With r2SCAN+rVV10, we obtain for Mo(CO)6 adsorbed on a full inhibitor layer of pyrrole (bound by pyrrole → C4H4N* + ½ H2; 3.9 per nm²) on bare TiN(100) (1.78 nm² cell) (remark: the inhibitors move aside, over an unknown barrier) a d(O_ads–Ti_surf), shortest of 2.26 Å, a height of the precursor Mo atom above the topmost heavy atom of the undisturbed layer of 0.4 Å and a Bader net charge of the adsorbate of -0.11 e.